formula  space group  system  functional  remark  result
amorphous indium gallium oxide with an atomic In:Ga ratio of 1:5  -  O atom (bonded to 3 Ga; to 4 Ga without the defect; 2.21 Å from the defect) at an O vacancy holding one H (charge +1; as H on metal; the missing O was bonded to 3 Ga; nearest metals Ga at 1.9 Å, Ga at 2.2 Å, Ga at 2.5 Å, Ga at 3.4 Å and Ga at 3.4 Å)  LAK on r2SCAN geometries  such values missed their lab check; a learned potential made the glass; includes a lasting rearrangement of the glass  C_Q(¹⁷O) 5.10 MHz
aqueous cleavage of the Si-Si bond of SiH(OH)-SiH2 in the ring SiH(OH)(SiH2)5 (a cluster model of amorphous silicon) by F⁻  -  extra explicit waters: 3, etchant: 1 M, mechanism: associative  ωB97M-V/SMD//B3LYP-D4  this method missed its lab check  electronic energy of the reactant complex relative to the isolated reactants -50.6 kJ mol⁻¹; relative electronic energy of TS1 (Si–F bond forming, separated reactants = 0) -35.0 kJ mol⁻¹; electronic energy of adduct IM1 with respect to the separated reactants -44.8 kJ mol⁻¹; electronic energy of the post-cleavage intermediate Int2 (new ligand on the central atom) relative to the separated-reactant asymptote -28.8 kJ mol⁻¹; ΔE_el of the H-transfer transition state TS3 vs. separated reactants -18.6 kJ mol⁻¹; electronic energy of the product complex relative to the isolated reactants -118.0 kJ mol⁻¹
short-circuited TiN(111)/HfO2(001)/TiN(111) capacitor with a polar Pca2_1 film and Ti-terminated electrodes  -  8 cation planes thick, rock-salt TiN strained to fit the film, abrupt single-domain model, polarization counted from cubic fluorite, with 1/2 O added for each outermost cation at its top interface, polarized away from the top interface  LDA on r2SCAN+rVV10 geometries  not checked against measurements  normal component of the electric field within the film (negative if directed against the polarisation) 1.8 MV/cm
organosilicate glass (SiCOH) with CH3/Si = 1 (Si22C22O33H66 model)  -  reaction Si-CH3 + HBr → Si-Br + CH4 of one molecule with one Si-CH3 bond, scissile bond of 1.85 Å chosen to give a low-energy product, attacked Si center bearing 2 O and 2 C, departing C bearing 3 H and 1 Si, angled 111°, 111° and 112° from that bond  r2SCAN on r2SCAN+rVV10 geometries  the same calculation in r2SCAN+rVV10 missed its lab check on reaction energies; the glass is a bond-switching model  energy of reaction (referenced to the free gas and pristine glass, with the byproduct desorbed to the gas phase, negative when favorable) -1.17 eV
amorphous In-Ga-Zn oxide (In:Ga:Zn = 1:1:2)  -  Ga atom (bonded to 4 O; 3.65 Å from the defect) at an O vacancy holding one H (charge -1; as H on metal; the missing O was bonded to 1 In, 1 Ga and 2 Zn; nearest metals In at 1.6 Å, Ga at 1.6 Å, Zn at 2.5 Å, Ga at 2.9 Å and Zn at 2.9 Å)  r²SCAN  such values missed their lab check; a learned potential made the glass; metals trap two of the electrons, and in HSE06 such forms are almost never as stable as charge +1  quadrupole interaction constant C_Q of the ⁷¹Ga nucleus -16.1 MHz; EFG tensor asymmetry 0.19
O vacancy with 2 added H atoms near the amorphous La2O3/amorphous HfO2 interface  -  0.5 Å into the a-HfO2 from interface 1  HISS  one site in one model; a lower structure may be missing; includes a wider rearrangement of the stack; not checked against measurements  total detachment energy of 2 H to free atoms at unchanged charge state +2 5.71 eV
Ni2Al3  P-3m1  F at a vacancy of Ni near Ni on Al's site, replacing one 2d Al atom  RPBE + defect scattering theory  not checked against measurements; another form has nearly the same energy  Δρ_0,avg/c in the dilute limit 35.3 μΩ cm per at.%
aqueous-phase acidic hydrolysis of the silicon–nitrogen bond by H3O⁺ in silicon nitride modeled as the Si(OH)3-NHSiH3 cluster  -  without additional explicit water molecules, etchant 1 mol L⁻¹, associative route  LC-ωPBE-D3(BJ)/SMD//B3LYP-D4  this method missed its lab check; no saddle was found, so a constrained structure stands in for it; with so few waters the separated reactants lie too high, so the etchant seems too reactive  ΔG_TS1 relative to the sum of the isolated reactants (Si–O bond making, T = 25 °C) -26.5 kJ mol⁻¹
SnF4(001)  -  ligand transfer F* + TiCl4 → Cl* + TiFCl3, which hands Cl to a top Sn atom (originally bonded to 6 F; already with 2 Cl in place of as many F), 1.65 nm² cell  transition-state theory on rev-vdW-DF2//r2SCAN+rVV10  r2SCAN+rVV10 missed its lab check on barriers; a higher saddle may lie on the way; a lower path may exist  log10 of the reaction rate per free site (s⁻¹) from the gas at 1 Torr and 150 °C -4.5; log10 of the reaction rate per free site (s⁻¹) from the gas at 1 Torr and 250 °C -3.7; log10 of the reaction rate per free site (s⁻¹) from the gas at 1 Torr and 350 °C -3.2; log10 of the unimolecular rate constant in s⁻¹ at 150 °C, adsorbed state to transition state 3.9; log10 of the unimolecular rate constant in s⁻¹ at 250 °C, adsorbed state to transition state 5.3; log10 of the unimolecular rate constant in s⁻¹ at 350 °C, adsorbed state to transition state 6.2
chlorine-on-oxygen substitutional defect in amorphous indium-gallium-zinc oxide (In:Ga:Zn molar ratio of 2:1:2)  -  parent site O, CN = 3: Ga (1.80 Å), Zn (1.96 Å), In (2.10 Å)  HSE06 (relaxed in HSE06)  a learned potential made the glass; not checked against measurements; one site in one model  Fermi level, counted upwards from the conduction band minimum, at which the ion takes two electrons and parts into a neutral O vacancy and a distant ion (charge +1) 0.43 eV
polar orthorhombic (Pca21) HfO2 with La on 6.25% of the cation sites and compensating vacancies on 1.56% of the O sites  -  (111) film at -1% biaxial strain, one quasi-random Hf30La2O63 cell, uniform polarization reversal through the tetragonal structure  r2SCAN+rVV10  this method missed its lab check; the tetragonal structure is distorted; real films switch at far lower fields  intrinsic coercive field from max. dE/dP along the path, forward switching 11.4 MV/cm; intrinsic E_c from the steepest slope of the path (backward) 10.6 MV/cm
clean NiSi(010) (Pnma setting, b the shortest axis)  -  C atom (bonded to 3 H and N; C-N 1.48 Å; one of 2 alike) of intact adsorbed Ta(NMe2)5, adsorbed at an areal density of 0.44/nm²  r2SCAN ΔSCF on r2SCAN+rVV10 geometries  not checked against measurements; the thin slab distorts; the surface is metastable, as it has a lower form; at best metastable, as a reacted form is lower  C 1s BE shift (adsorbate-free surface WF added, ref. C bonded to 3 H and N in PDMAT gas) -0.35 eV; initial-state part of the C 1s shift (relative to C bonded to 3 H and N in gaseous Ta(NMe2)5, after adding the adsorbate-free surface's work function) 1.50 eV; final-state (screening) part of the C 1s shift (relative to C bonded to 3 H and N in gaseous Ta(NMe2)5, after adding the adsorbate-free surface's work function) -1.85 eV
gas-phase PtHF5···BH3 adduct formed prior to ligand exchange to PtH2F4 and BH2F  -  spin multiplicity 3  PW6B95-D3(BJ)//ωB97X-D3(BJ)  not checked against measurements; a species has a lower, rearranged form; strong spin-orbit coupling is left out  H(298 K) − ΣH(free reactants, 298 K) -308.9 kJ mol⁻¹
diamond-cubic Ge  -  complex formed by a single vacancy and a substitutional arsenic dopant, at the measured lattice, charge -2, spin 1/2, about Cs symmetry, nucleus: Ge with 4 Ge at 2.46 to 2.51 Å, 4.45 Å from the atom with the most spin, mean of 2 alike  r2SCAN on HSE06 geometries  probably depends on the cell's size; sensitive to the k-mesh  Voronoi atomic spin population ρ 0.015 electrons
an α-In2Se3-type monolayer of Ga2SeTe2 (Te-Ga-Se-Ga-Te from the bottom)  -  relaxed from a polar start, fourfold metal below and sixfold above  HSE06 on r2SCAN+rVV10 geometries  not checked against measurements; the polar form has no barrier to reversal; another form is lower than the polar one  calculated band gap E_g 1.23 eV
the gas-phase oxidative addition Ru(CH2CHCH2)2 + N2H4 → Ru(CH2CHCH2)2(NH2)2  -  -  r2SCAN-D4//ωB97X-D3(BJ)  the same calculation in ωB97M-V missed its lab check on activation energies; spin-contaminated  TS enthalpy at 298 K relative to separated reactants (singlet pathway, step 2 of 2) -23.6 kJ mol⁻¹
Ti3AlC(001)/m-HfO2(001)/Ti3AlC(001) stack  -  O atom (bonded to 2 Hf at 1.92 to 2.12 Å and 1 Mg at 1.95 Å; bonded to the added Mg; 3.4 Å into the monoclinic HfO2(001) from the electrode's outer plane) at Mg on Hf's site (2.9 Å into the monoclinic HfO2(001) from the electrode's outer plane) in a stack  r2SCAN ΔSCF  atoms' shifts narrowly missed their lab check; one small model of the interface; the stack's own moments are left out; the shift's zero is unsure by a few tenths of an eV  O 1s CLS vs. the average BE 3–5.5 Å from the metal in defect-free m-HfO2(001) -0.69 eV
RuO4 adsorbed on bare In0.5Ga0.5As(110)  -  coverage 0.69 per nm², intact  r2SCAN+rVV10  this method missed its lab check; the alloy is an ordered stand-in; a bond of the surface opens  binding energy to the surface (negative if bound) -2.97 eV
trigonal Cu2Al3  No. 164  free-standing 0.61 nm thick (11-20) film, 3-atomic-layer-thick film  PBEsol on rescaled r2SCAN geometries  not checked against measurements  formation energy per atom relative to the parent bulk crystal at 0 K 0.339 eV/atom; excess energy per unit nominal surface area at 0 K 1.15 J/m²
first intermediate in the aqueous cleavage of the Si-O bond of Si(NH2)(OH)2-OSiH3 (a cluster model of silicon oxynitride) by OH⁻ with N(CH3)4⁺  -  3 further explicit waters, etchant at 1 mol/L, its parts already together, associative path; at this point: adduct  ωB97M-V/SMD//B3LYP-D4  -  WBI(Si–O_leaving) 0.53; intrinsic atomic orbital (IAO) charge on the Si center 1.81 e; leaving O atom charge (IAO) -1.04 e
Si(001)/SiO2/Hf0.5Zr0.5O2 stack  -  Hf atom (bonded to 5 O at 1.91 to 2.21 Å and 1 H at 2.35 Å; bonded to the added H; 2.9 Å into the amorphous Hf0.5Zr0.5O2 from the SiO2/Hf0.5Zr0.5O2 interface nearest the channel's lower face) at interstitial H (charge -1; 4.7 Å into the amorphous Hf0.5Zr0.5O2 from the SiO2/Hf0.5Zr0.5O2 interface nearest the channel's lower face) in a stack  r2SCAN ΔSCF on HSE06 geometries  atoms' shifts narrowly missed their lab check; one small model of the interface; without the defect, a final state kept from drawing electrons into an empty level; a final state kept from drawing electrons into an empty level; the frozen core made Hf's shifts 21% too large in test molecules  Hf 4f chemical shift relative to the same atom in the absence of the defect -0.11 eV
monoclinic Al7BN8  No. 8  cadmium on the boron site, atomically ordered alloy, growth limit most favourable to defect formation, cadmium and boron chemical potentials of 0 and -1.72 eV, respectively, measured from the elements  r2SCAN with HSE06 band edges  the host itself is unstable; the chemical potentials are unsure; not converged with the cell's size; the defect may not keep this charge in a larger cell; not checked against measurements  E_form at the VBM (q = +1) 2.13 eV
fluorine substituting for oxygen in amorphous InGaZnO4 generated with a cooling rate of 270 K/ps  -  total charge +1, fluoride configuration, first shell of F: Zn/In/In at 2.04/2.33/2.35 Å  r²SCAN  a learned potential made the glass  wavenumber of the highest harmonic normal mode of the defect in a frozen host 321 cm-1; net Bader charge of that fluorine atom -0.80 e
reaction Rh(CH2CHCHCH2)(Cp)* → Rh(CH2CHCHCH2)* + (Cp)* on Rh(211) precovered with 11.2 H per nm²  -  in-plane cell area 1.78 nm²  harmonic transition-state theory on RPBE//rev-vdW-DF2  may be too fast, as any rise to the separated fragments isn't counted  log10 of the forward rate constant in s⁻¹ at 200 °C 10.8; log10 of the forward rate constant in s⁻¹ at 300 °C 11.3; log10 of the forward rate constant in s⁻¹ at 400 °C 11.6; log10 of the reactive sticking probability at 300 °C, assuming no blocking by the layer -6.8
gaseous MoMe  -  name: methylmolybdenum  binary-encounter-Bethe (BEB) theory on G0W0 levels//ωB97X-D3(BJ)  not checked against measurements  total ionisation cross section σ_ion for 8 eV electrons 0.104 Å²; total ionisation cross section σ_ion for 10 eV electrons 1.13 Å²; total ionisation cross section σ_ion for 12 eV electrons 2.34 Å²; total ionisation cross section σ_ion for 15 eV electrons 4.11 Å²; total ionisation cross section σ_ion for 20 eV electrons 6.51 Å²; total ionisation cross section σ_ion for 30 eV electrons 9.22 Å²
PSG with a 1:8 P:Si atomic ratio (modeled as Si32P4O74)  -  reaction Si-O + CH3OH → Si-OCH3 + H-O of one molecule with one Si-O bond, for one representative 1.62 Å Si–O bond, attacked Si coordinated by 4 O, leaving O by 2 Si, Si–O–Si angle 131°  r2SCAN+rVV10  the glass is a bond-switching model  ZPE correction to the energy of the reactant complex (relative to the isolated molecule and pristine glass) 0.11 eV; ZPE correction to the TS energy (relative to the gas-phase molecule and the empty glass) 0.01 eV; zero-point vibrational energy correction to the reaction energy (isolated molecule and bare glass as reactants) 0.10 eV
gaseous InMe(SiH3)  -  name: methyl(silyl)indium  binary-encounter-Bethe (BEB) theory on G0W0 levels//ωB97X-D3(BJ)  not checked against measurements  Maxwellian-averaged ionization rate coefficient at an electron temperature of 2 eV 1e-15 m³/s; Maxwellian-averaged ionization rate coefficient at an electron temperature of 3 eV 5.5e-15 m³/s; Maxwellian-averaged ionization rate coefficient at an electron temperature of 5 eV 2.7e-14 m³/s; Maxwellian-averaged ionization rate coefficient at an electron temperature of 10 eV 1.1e-13 m³/s
gas-phase TS for protolytic formation of Ta(CH3O)4Cl from Ta(CH3O)3Cl2 and CH3OH with release of HCl  -  on the singlet potential energy surface  ωB97X-D3(BJ)  -  breaking tantalum–chlorine bond distance 2.96 angstrom; Mayer bond order of the breaking Ta–Cl bond 0.29; breaking hydrogen–oxygen bond distance 1.59 angstrom; Mayer bond order of the breaking H–O bond 0.13; r(Ta–O) for the bond being formed 1.99 angstrom; Mayer bond index for the forming Ta-O bond 0.83
cubic diamond (C)  -  substitutional iron dopant, charge: +1 e, spin state: S = 1/2, approximate point group: -42m (D_2d)  DD-PBE0 on HSE06 geometries  -  summed spin population Σρ(C) -0.14 electrons; summed spin population Σρ(Fe) 1.14 electrons
gaseous GeFI2  -  name: fluorodiiodogermyl radical  binary-encounter-Bethe (BEB) theory on G0W0 levels//ωB97X-D3(BJ)  not checked against measurements  incident electron energy at maximum ionization cross section 60 eV
tetragonal IrO2  No. 136  interstitial nitrogen, N on the O site with the host atom pushed off it, p(NH3) = p(H2) = 1 bar, assuming no compound formation  RPBE on rescaled r2SCAN geometries  not checked against measurements  log10 of the nitrogen solubility (atoms per host atom) at 100 °C -62.5; log10 of the nitrogen solubility (atoms per host atom) at 400 °C -34.2; log10 of the nitrogen solubility (atoms per host atom) at 800 °C -20.9
c-C5H5(a) → c-[CCHCHCHCH](a) + H(a) on Pt(111)  -  -  r2SCAN+rVV10//rev-vdW-DF2  not checked against measurements  reaction energy relative to isolated adsorbed species, without coadsorbate interactions 0.66 eV